| compound | symmetry | case | theory | remark | result |
|---|---|---|---|---|---|
| Hg3BeSTe3 | R3m | - | GGA-PBEsol | - | C44 14.29 GPa; Poisson's ratio from the Hill-averaged bulk and shear moduli 0.352; isotropic aggregate VP 3.068 km/s; isotropic aggregate VS 1.466 km/s; ΘD (elastic) 159.7 K |
| Ba2TiOS3 | Immm, No. 71 | - | r²SCAN | - | formation energy -2.40 eV/atom |
| Pt2FePd | Imm2, No. 44 | - | GGA-PBEsol | - | formation energy -0.01 eV/atom |
| indium(III) antimonide | C2/m, No. 12 | - | HSE12s | - | mean density of states in a window of roughly ±0.2 eV centred on EF 0.470 states/eV per atom; ⟨vF⟩ 12.36 10⁵ m/s |
| Ca2AuO2Cl | R-3m | +2% biaxial strain in the (0001) plane | r²SCAN | - | calculated smallest direct gap 3.203 eV |
| SrCaPb2Te4 | Imma | - | r²SCAN0 | - | calculated band gap Eg 3.31 eV |
| TiAl5TaFe2 | Cm | - | PET-OMat-S (machine-learned potential) | - | formation energy -0.22 eV/atom |
| Mg2Hg2Zn3CuS8 | Pm, No. 6 | lattice fixed to that of Mg2Hg2Zn3CdS8 | PBEsol+D3(BJ) | - | mean density of states in a window of roughly ±0.4 eV centred on EF 0.317 states/eV per atom |
| HgSbAs | P3m1, No. 156 | - | LDA | doubtful | ⟨vF⟩ 8.376 10⁵ m/s |
| SrLi2InGe | I4mm, No. 107 | - | PET-OMAD-S (machine-learned potential) | without LO-TO splitting | highest phonon wavenumber at q = 0 (without LO–TO splitting) 315 1/cm |
| HgIn4P4Te | R3m, No. 160 | - | HSE06 | - | formation energy -0.29 eV/atom |
| NaIBr6 | P-1, No. 2 | - | r²SCAN | - | mass density 3.268 g/cc; average distance from each atom to its closest neighbor 2.650 Å; length of lattice vector a 4.306 Å; b lattice parameter 7.704 Å; length of lattice vector c 9.830 Å; mean bond length between the Na site and its 6 nearest neighbours 3.000 Å |
| BaIn2O4 | R-3m, No. 166 | - | SCAN+rVV10 | - | average electron effective mass 0.40 m0 |
| TaNb2Mo8 | C2/m, No. 12 | - | LDA | - | mean density of states in a window of roughly ±0.4 eV centred on EF 0.536 states/eV per atom |
| Sn6N6TeS2 | P-31m, No. 162 | - | GGA-PBEsol | - | K0 119 GPa |
| Pd4Te3SeI8 | Cm, No. 8 | - | r²SCAN+D3(BJ) | doubtful: the gap is so narrow that the bands may be crossed or inverted | calculated smallest direct gap 0.473 eV |
| Zr4Li | C2/m, No. 12 | - | PET-OMAD-S (machine-learned potential) | - | min. optical phonon freq. at Γ (imag. as negative) 62.17 1/cm |
| Ca2Ni3As | R-3m, No. 166 | - | MS2 | - | calculated band gap Eg 0.00 eV |
| BaNi3 | R-3m, No. 166 | ε_biax = -3% in the (0001) plane | r²SCAN | - | V/N 18.3 Å³/atom |
| Na4CdAs2 | R-3m, No. 166 | - | LAK | - | hole eff. mass (directional harmonic avg.) 0.772 m0 |
| MgPtSn | F-43m | - | SCAN+rVV10 | - | mean density of states in a window of roughly ±0.2 eV centred on EF 0.406 states/eV per atom; ⟨vF⟩ 10.03 10⁵ m/s |
| LiSrHfNbO6 | F-43m, No. 216 | - | SOGGA11 | - | calculated band gap Eg 2.77 eV |
| ZrVS3Se | Pm, No. 6 | - | HSE06 | doubtful: it includes the strain energy of another functional's geometry | formation energy -1.29 eV/atom |
| ordered Cd0.5Hg0.25Zn0.25Te | Cm, No. 8 | shear strain of +4.5% between the [001] and [010] directions | WC | doubtful: the gap is so narrow that the bands may be inverted | average electron effective mass 0.04 m0 |
| CaCe2O4 | Fd-3m, No. 227 | - | r²SCAN | - | magnetic moment per atom 0.29 μB per atom |
| Al5Sb3Se3 | Pmm2 | +1.6% uniaxial strain along [010] | r²SCAN | - | average electron effective mass 0.25 m0 |
| ZnIn2GeAs4 | I-42m, No. 121 | - | r²SCAN | doubtful: differences from other cells or methods may come from unequal k-meshes, smearings or other settings | C44 45.89 GPa |
| Sc2OsPd | P4/mmm, No. 123 | lattice fixed to that of Sc2OsNi | HSE06 | - | mean density of states in a window of roughly ±0.2 eV centred on EF 0.224 states/eV per atom; GH 84.17 GPa; Hill-averaged Young's modulus 219.0 GPa; C11 314.9 GPa; C12 127.4 GPa; C13 117.3 GPa |
| ordered In0.8Al0.2P0.8Sb0.2 | Imm2, No. 44 | - | GGA-PBEsol | doubtful: the gap is so narrow that the bands may be inverted | average electron effective mass 0.05 m0 |
| TiNi4Al3 | I4/mmm, No. 139 | lattice fixed to that of TiNi4In3 | BEEF-vdW | - | mean density of states in a window of roughly ±0.2 eV centred on EF 0.547 states/eV per atom |
| Sn2GePb | P-6m2, No. 187 | ε_biax = +1.6% in the (10-10) plane | SevenNet-0 (machine-learned potential) | - | V/N 35.5 Å³/atom |
| FeGaI6 | Cm, No. 8 | at a pressure of 2 GPa | PBEsol0 | - | magnetic moment per atom 0.62 μB per atom |